Calculated properties

Ho2CuGe4O12 [P-1, no. 2] was studied in r²SCAN, where its C45 equals -12.0 GPa, its C46 equals 3.6 GPa and its C56 equals -1.3 GPa.
Within r²SCAN+rVV10, Mg3Bi2 [R-3c, no. 167] is found to have a C11 of 79.3 GPa, a C12 of 37.1 GPa, a C13 of 12.8 GPa, a C33 of 53.6 GPa, a C44 of 14.2 GPa and a C14 of 4.0 GPa.